initially bare amorphous HfO2, with O replaced by 2 F at 10.0 per nm², recoil ejection of HfF from the surface, collective outward surface-normal recoil of 18.36 eV on HfF with its co-shared ligands, 3 Hf-O, 2 Hf-F and 1 F-Hf substrate bonds, Hf 3.39 Å below the highest atom, 1.19 nm² cell, 0 K, one trajectory, ejecta = kicked atoms and ligands that came along, less those that separated by r2SCAN molecular dynamics (remark: may be off, as the trajectory didn't conserve energy well; a learned potential made the glass) => kinetic energy associated with the fragment's normal velocity at 330.32 fs 2.12 eV, kinetic energy associated with the fragment's normal velocity at 363.22 fs 2.52 eV